First-principles data

With transition-state theory on r2SCAN+rVV10, we obtain for the reaction [C6H6N]* + MoCl5 → Cl* + [C6H6N]MoCl4 at a full inhibitor layer of aniline (bound by aniline + OH* → C6H6N* + H2O; 4.6 per nm²) on hydroxylated monoclinic HfO₂(1̄11) surface with 2.3 terminal and 2.3 bridging OH groups per nm² (surface cell area 1.31 nm², p = 10 Pa) (remark: not checked against measurements; a higher saddle may lie on the way; an unconfirmed saddle; with estimated vibrations) a log10(r_net / s⁻¹) per site at 250 °C, competing reactions neglected of -23.1, a log10(r_net / s⁻¹) per site at 400 °C, competing reactions neglected of -18.2 and a log10(r_net / s⁻¹) per site at 550 °C, competing reactions neglected of -15.0.
Calculations on the reaction O-H* + CoCp(CO)2 → O-Co(CO)2* + CpH (CoCp(CO)2 = dicarbonyl(cyclopentadienyl)cobalt) at a full inhibitor layer of bis(dimethylamino)dimethylsilane (bound by SiMe2(NMe2)2 + H* → SiC4H12N* + C2H7N; 2.1 per nm²), less one molecule per cell, on amorphous SiO₂ with 4.1×10¹⁴ OH/cm² (surface cell area 1.45 nm², p = 10 Pa) with transition-state theory on optB88-vdW//r2SCAN+rVV10 (remark: not checked against measurements; one patch of a glass that a learned potential made; the reference layer relaxed to a lower form; the slab has a lower form; with estimated vibrations) yield a decadic logarithm of the rate coefficient in s⁻¹ for reaction out of the adsorbed state at 250 °C of -5.7.
Calculations on the reaction Ta(NtBu)(NMe2)3 → Ta(NtBu)(NMe2)2* + NMe2* (Ta(NtBu)(NMe2)3 = (tert-butylimido)tris(dimethylamido)tantalum) at a full inhibitor layer of butanethiol (bound by BuSH → C4H9S* + ½ H2; 6.1 per nm²) on clean (111) facet of Cu (surface cell area 1.48 nm², p = 10 Pa) with transition-state theory on rev-vdW-DF2//r2SCAN+rVV10 (remark: not checked against measurements; a higher saddle may lie on the way; a product has no bond to the surface, and might desorb; a surface atom is drawn up, over an unknown barrier; from a constrained structure, not a true saddle; includes a rearrangement of the surface; with estimated vibrations) yield a log10 of the reverse rate constant in s⁻¹ at 250 °C of 6.9.
With optB88-vdW//r2SCAN+rVV10, we obtain for the reaction Ru(EtCp)2 → C14H17Ru* + H* (by C-H scission; Ru(EtCp)2 = bis(ethylcyclopentadienyl)ruthenium) at a full inhibitor layer of butyltrihydroxysilane (bound by Si(nBu)(OH)3 → SiC4H11O3* + ½ H2; 5.1 per nm²) on clean (0001) facet of Ru (supercell area of 1.57 nm²) (remark: not checked against measurements; from a constrained structure, not a true saddle) a ΔE‡ relative to the separated reactants of 4.46 eV, a transition-state energy relative to the adsorbed state of 5.34 eV and a ΔE‡ shift of the TS level by the inhibitor (inhibited − uninhibited, best site on each) of 6.14 eV.
With r2SCAN+rVV10, we obtain for tetrakis(dimethylamido)hafnium adsorbed on a full inhibitor layer of (dimethylamino)trimethylsilane (bound by SiMe3(NMe2) → SiC3H9* + C2H6N*; 1.1 per nm²) on Mo(110) surface covered by half a monolayer of oxygen on triply coordinated sites in a (2×1) pattern (supercell area of 1.82 nm²) (remark: it binds more strongly between the inhibitors) a shortest distance from the molecule's Hf to an inhibitor's H of 3.18 angstrom, a vertical position of the precursor's Hf atom relative to the topmost non-hydrogen atom of the unperturbed layer, positive above of 2.4 angstrom and a Bader charge of the adsorbate of 0.03 e.
Calculations on the reaction N-H* + Ru(dmbd)(CO)3 → N-Ru(CO)3(dmbd·H)* (Ru(dmbd)(CO)3 = tricarbonyl(2,3-dimethylbutadiene)ruthenium) on amorphous Si2N2O with 1.7 NH2, 3.4 OH and 3.4 NH per nm² (1.18 nm² cell, gas at 10 Pa) with transition-state theory on HSE06-D3(BJ)//r2SCAN+rVV10 (remark: r2SCAN+rVV10 missed its lab check on sticking probabilities; a lower path may exist; its edge-sharing tetrahedra may be unusually reactive; one patch of a glass that a learned potential made; the product can fall back, so it assumes a further step that takes 1 s; the slab has a lower form; with estimated vibrations) yield a log10(r_net / s⁻¹) per site at 150 °C, competing reactions neglected of -23.0, a log10(r_net / s⁻¹) per site at 250 °C, competing reactions neglected of -21.4, a log10(r_net / s⁻¹) per site at 350 °C, competing reactions neglected of -20.3 and a log10(r_net / s⁻¹) per site at 450 °C, competing reactions neglected of -19.5.
With transition-state theory on optB88-vdW//r2SCAN+rVV10, we obtain for the reaction Ru(EtCp)2 → C14H17Ru* + H* (by C-H scission, on the surface's metal atoms; Ru(EtCp)2 = bis(ethylcyclopentadienyl)ruthenium) at a full inhibitor layer of benzaldehyde (bound by benzaldehyde → benzaldehyde*; 2.2 per nm²) on TiN (100), bare (surface cell area 1.78 nm², p = 10 Pa) (remark: not checked against measurements; from a constrained structure, not a true saddle; with estimated vibrations) an Arrhenius parameter E_a for the rate constant from the adsorbed state at 250 °C of 1.65 eV, a decadic logarithm of the rate coefficient in s⁻¹ for reaction out of the adsorbed state at 250 °C of -2.4 and a log10 of the reaction probability per surface collision at 250 °C of -11.6.
With rev-vdW-DF2//r2SCAN+rVV10, we obtain for the reaction [C4H11O3Si]H* + Hf(NMe2)4 → [C4H11O3Si]Hf(NMe2)3* + HNMe2 (Hf(NMe2)4 = tetrakis(dimethylamido)hafnium) at a full inhibitor layer of butyltrihydroxysilane (bound by Si(nBu)(OH)3 → SiC4H11O3* + ½ H2; 5.4 per nm²) on clean (110) facet of W (supercell area of 1.48 nm²) (remark: not checked against measurements; from a constrained structure, not a true saddle) a ΔE‡ relative to the separated reactants of 3.53 eV and a transition-state energy relative to the adsorbed state of 4.02 eV.
Calculations on the reaction MoO2Br* + H2 → MoHOBr(OH)* on Cu2O(100) with 5.6 bridging OH per nm² (a model of copper's native oxide), carrying the product of O-H* + MoO2Br2 → O-MoO2Br* + HBr (1.43 nm² cell, gas at 10 Pa) with transition-state theory on optB88-vdW//r2SCAN+rVV10 (remark: not checked against measurements; a lower path may exist; the path was followed in a higher electronic state; with estimated vibrations) yield a decadic logarithm of the rate coefficient in s⁻¹ for reaction out of the adsorbed state at 250 °C of -4.7.
With transition-state theory on optB88-vdW//r2SCAN+rVV10, we obtain for MoO2Cl2 adsorbed on a full inhibitor layer of butanethiol (bound by BuSH + OH* → C4H9S* + H2O; 5.5 per nm²), less one molecule per cell, on hydroxylated (0001) face of hexagonal wurtzite ZnO with OH in bridging positions at 5.6 groups per nm² (surface cell area 1.44 nm², p = 10 Pa) (remark: not checked against measurements; it binds more strongly between the inhibitors; rates may be too high at low temperature; the polar slab has an unscreened field; with estimated vibrations) a log10(equilibrium coverage) of the molecularly adsorbed species at 400 °C, as a fraction of sites and with reactions neglected of -9.6.
With rev-vdW-DF2//r2SCAN+rVV10, we obtain for the reaction Ru(dmbd)(CO)3 → Ru(dmbd)(CO)2* + CO (Ru(dmbd)(CO)3 = tricarbonyl(2,3-dimethylbutadiene)ruthenium) on β-Si₃N₄(0001) slab with coverages of 6.0 nm⁻² for Si-H and 6.0 nm⁻² for NH (supercell area of 1.50 nm²) (remark: not checked against measurements) a reaction energy before product desorption, relative to the separated reactants of 1.44 eV, a ΔE_rxn (separated reactants → separated products) of 1.58 eV and a desorption energy E_des of the gas-phase product of 0.13 eV.
Calculations on the reaction MoF6 → MoF5* + F* on OH-terminated hexagonal La₂O₃(0001) at a coverage of 10.0 OH nm⁻² (surface cell area 1.20 nm², p = 10 Pa) with transition-state theory on r2SCAN+rVV10 (remark: this method missed its lab check on sticking probabilities; includes a surface proton's move; other bonds change too; the product can fall back, so it assumes a further step that takes 1 s; the slab has a lower form; the surface has many forms, and lower ones may exist) yield a log10(r_net / s⁻¹) per site at 150 °C, competing reactions neglected of -0.3, a log10(r_net / s⁻¹) per site at 250 °C, competing reactions neglected of 0.4, a log10(r_net / s⁻¹) per site at 350 °C, competing reactions neglected of 0.9 and a log10(r_net / s⁻¹) per site at 450 °C, competing reactions neglected of 1.3.
With HSE06-D3(BJ)//r2SCAN+rVV10, we obtain for MoCl5 adsorbed on Si(100)-(2×1) surface with one OH and one H per dimer and all OH groups aligned on one side of the row (supercell area of 1.18 nm²) (remark: not checked against measurements; a lower, reacted state exists; includes a surface proton's move) an energy of molecular adsorption, with negative values meaning bound of -1.80 eV.
With ωB97M-V//r2SCAN+rVV10, we obtain for (1,3-cyclohexadiene)(p-cymene)ruthenium adsorbed on amorphous Ta2O5 with 4.7 OH per nm² (1.27 nm² cell) (remark: not checked against measurements; one patch of a glass that a learned potential made; the slab has a lower form) an energy of molecular adsorption, with negative values meaning bound of -1.63 eV.
With rev-vdW-DF2//r2SCAN+rVV10, we obtain for the reaction Mo(MeCp)(CO)2(NO) → Mo(CO)2(NO)* + MeCp* (Mo(MeCp)(CO)2(NO) = dicarbonyl(methylcyclopentadienyl)(nitrosyl)molybdenum) on a-WO₃ surface (4.1 OH nm⁻²) representing the native oxide of tungsten (supercell area of 1.46 nm²) (remark: r2SCAN+rVV10 missed its lab check on barriers; from a constrained structure, not a true saddle; one patch of a glass that a learned potential made) a transition-state energy relative to the adsorbed state of 1.48 eV and a ΔE‡ relative to the separated reactants of 0.73 eV.
With transition-state theory on optB88-vdW//r2SCAN+rVV10, we obtain for the reaction Mo(CO)5* + H2 → Mo(CO)4(H2)* + CO on wurtzite CoO(0001) with 5.7 bridging OH per nm² (a model of cobalt's native oxide), carrying the product of Mo(CO)6 → Mo(CO)5* + CO (surface cell area 1.40 nm², p = 10 Pa) (remark: not checked against measurements; a lower path may exist; the ligand could probably leave far faster unaided; this method nearly closes the oxide's gap) an Arrhenius parameter E_a for the rate constant from the adsorbed state at 250 °C of 0.52 eV, a decadic logarithm of the rate coefficient in s⁻¹ for reaction out of the adsorbed state at 250 °C of 7.8, a log10 of the reverse rate constant in s⁻¹ at 250 °C of 12.7 and a log10 of the reaction probability per surface collision at 250 °C of -9.9.
With transition-state theory on HSE06-D3(BJ)//r2SCAN+rVV10, we obtain for the reaction O-H* + Mo(NtBu)2(NMe2)2 → O-Mo(NtBu)2(NMe2)* + HNMe2 (Mo(NtBu)2(NMe2)2 = bis(tert-butylimido)bis(dimethylamido)molybdenum) at a full inhibitor layer of ethanol (bound by EtOH + OH* → C2H5O* + H2O; 5.4 per nm²), less one molecule per cell, on amorphous Al₂O₃ with 7.2×10¹⁴ OH/cm² (surface cell area 1.11 nm², p = 10 Pa) (remark: not checked against measurements; crowded by its periodic images; from a constrained structure, not a true saddle; one patch of a glass that a learned potential made; the slab has a lower form; the top may be a constrained point on the way into the layer; with estimated vibrations) a log10(r_net / s⁻¹) per site at 150 °C, competing reactions neglected of -22.6, a log10(r_net / s⁻¹) per site at 250 °C, competing reactions neglected of -19.4 and a log10(r_net / s⁻¹) per site at 350 °C, competing reactions neglected of -17.2.
With transition-state theory on rev-vdW-DF2//r2SCAN+rVV10, we obtain for the reaction Mo(CO)6 → Mo(CO)5* + CO* on NiSi(010) without adsorbates, in the Pnma convention that takes b as the shortest axis (surface cell area 1.13 nm², p = 10 Pa) (remark: this method missed its lab check on sticking probabilities; a lower path may exist; the slab has a lower form) an Arrhenius parameter E_a for the rate constant from the adsorbed state at 250 °C of 1.04 eV, a decadic logarithm of the rate coefficient in s⁻¹ for reaction out of the adsorbed state at 250 °C of 4.9, a log10 of the reverse rate constant in s⁻¹ at 250 °C of -3.1 and a log10 of the site-normalised forward rate (s⁻¹) at 250 °C, reverse step neglected of -0.3.
With transition-state theory on rev-vdW-DF2//r2SCAN+rVV10, we obtain for the reaction O-H* + Ru(EtCp)2 → O-Ru(EtCp)* + EtCpH (Ru(EtCp)2 = bis(ethylcyclopentadienyl)ruthenium) at a full inhibitor layer of acetic acid (bound by AcOH + OH* → C2H3O2* + H2O; 4.1 per nm²), less one molecule per cell, on Mo native oxide, modeled as a-MoO₃ with 4.1 OH/nm² (surface cell area 1.46 nm², p = 10 Pa) (remark: not checked against measurements; one patch of a glass that a learned potential made; the reference layer relaxed to a lower form; with estimated vibrations) an Arrhenius-form activation energy for release of the gaseous product from the surface at 250 °C of 1.40 eV and a log10 k_des (k_des in s⁻¹) for the gaseous product at 250 °C of 5.2.
With r2SCAN+rVV10, we obtain for MoO2Cl2 adsorbed on a full inhibitor layer of acetic acid (bound by AcOH → C2H3O2* + ½ H2; 5.2 per nm²) on bare cubic TaN(100), distorted (1.54 nm² cell) (remark: not checked against measurements; the adsorbed precursor is ionized, so this holds only at about one per cell; the ideal slab's distortion is peculiar to this cell) an energy of molecular adsorption, with negative values meaning bound of -1.09 eV.
With r2SCAN+rVV10, we obtain for the reaction Mo(PhEt)(PhEt·H)* + H2 → MoH(PhEt)(PhEt·H)* + H* (with that H on an atom that held the fragment) on amorphous TiO2 with 4.1 OH per nm², carrying the product of O-H* + Mo(PhEt)2 → O-Mo(PhEt)(PhEt·H)* (1.46 nm² cell) (remark: not checked against measurements; a lower path may exist; one patch of a glass that a learned potential made; the precursor's own reaction is doubtful) a transition-state energy relative to the adsorbed state of 1.29 eV and a ΔE‡ relative to the separated reactants of 1.21 eV.
Calculations on the reaction C3H9OSi* + H* → C3H10OSi at a full inhibitor layer of (dimethylamino)trimethylsilane (bound by SiMe3(NMe2) + H* → SiC3H9* + C2H7N; 2.5 per nm²) on model ruthenium native oxide, disordered RuO₂ on Ru(0001), OH density 3.8 per nm² (supercell area of 1.57 nm²) with transition-state theory on rev-vdW-DF2//r2SCAN+rVV10 (remark: r2SCAN+rVV10 missed its lab check on layers' densities and losses; its electronic state is in doubt; one patch of a glass that a learned potential made; the loss may only thin the layer) yield a log10(r_net / s⁻¹) per site at 150 °C, competing reactions neglected of 1.5, a log10(r_net / s⁻¹) per site at 250 °C, competing reactions neglected of 4.9, a log10(r_net / s⁻¹) per site at 350 °C, competing reactions neglected of 7.2 and a log10(r_net / s⁻¹) per site at 450 °C, competing reactions neglected of 8.8.